Calculated properties

- Pb1 S2 Sn1 (Pmmn): DFT-PBEsol average volume per atom 25 Å3/atom
- Bi2 Ni1 (C2/m), +2.4% uniaxial strain along [001], other dimensions held: PET-OMat-S (machine-learned potential) (remark: without LO-TO splitting) highest phonon wavenumber at q = 0 (without LO–TO splitting) 199 cm⁻¹
- RbScTe2 (R-3m), +1% uniaxial strain along [1-100], other dimensions held: DFT-PBEsol (remark: without LO-TO splitting) highest phonon wavenumber at q = 0 (without LO–TO splitting) 231 cm⁻¹
- W5Pt (Cmmm): DFT-HSE06 (remark: without LO-TO splitting) highest phonon wavenumber at q = 0 (without LO–TO splitting) 204 cm⁻¹
- Au1 Ge1 O5 Ta1 (C2/c), on the lattice of AgGeTaO5: DFT-r2SCAN min. optical phonon freq. at Γ (imag. as negative) -98.43 cm⁻¹, mean high-frequency relative permittivity 4.857, long-wavelength index of refraction (isotropic average) 2.204
- Ag1 La2 Mg1 (Fm-3m): PET-OMat-S (machine-learned potential) K0 39 GPa
- Cu2InGaSe4 (I-4): DFT-r2SCAN polycrystalline shear modulus in the Voigt-Reuss-Hill approximation 27.03 GPa, Young's modulus (Voigt–Reuss–Hill average) 71.09 GPa, frequency of the highest optical mode at Γ in the computed cell 232.0 cm⁻¹, mixing energy relative to CuGaSe2 and CuInSe2 in the I-42d structure 3.545 meV atom⁻¹, VRH Poisson's ratio 0.315, polycrystalline longitudinal elastic wave velocity vl 4.223 km/s
- Al3 Pt1 Sn2 Y3 (P-62m): DFT-r2SCAN density ρ 6.563 g/cm³, ⟨dNN⟩ 2.809 angstrom, a 7.261 angstrom, unit-cell edge length c 4.323 angstrom, mean bond length between the Pt site and its 9 nearest neighbours 2.759 angstrom
- potassium peroxide (KO) (P42/mnm): DD-RSH-CAM power reflection coefficient at 589 nm 3.668 %, refractive index n (λ = 589 nm) 1.474, optical extinction coefficient at a wavelength of 589 nm 0.000, refractive index n (λ = 193 nm) 1.618, optical extinction coefficient at a wavelength of 193 nm 0.156
- B2 Ni1 Pr1 (Amm2): DFT-HSE06 (remark: not the ground state) density of states within about 0.2 eV of the Fermi energy 0.407 states/eV per atom, spin polarisation in the vicinity of the Fermi level 1.41 %, largest local spin magnetic moment μ_spin 1.979 μB
- Mg2Hg2SSe3 (P3m1), -3% biaxial strain in the (10-10) plane: HISS theoretical Eg (direct) 1.276 eV, energy difference ΔE with respect to the unstrained lattice 11.81 meV atom⁻¹, mean in-plane stress (negative in compression) -2.357 GPa
- Ag1 Cl5 K4 (R-3m): DFT (LDA) average volume per atom 26 Å3/atom
- Ba1 I6 Pb2 (R-3m): DFT-HSE06 theoretical Eg (direct) 3.044 eV
- Ca1 O4 Rb2 Th1 (P2/m), +3.6% biaxial strain in the (010) plane, other dimensions held: DFT-PBEsol energy difference ΔE with respect to the unstrained lattice 21.31 meV atom⁻¹, mean in-plane stress (negative in compression) 4.809 GPa
- Ag2Pd2Al3 (Imm2): PET-OMAD-S (machine-learned potential) K0 124 GPa
- Au3 Si1 Sr2 (R-3m): HISS K0 71 GPa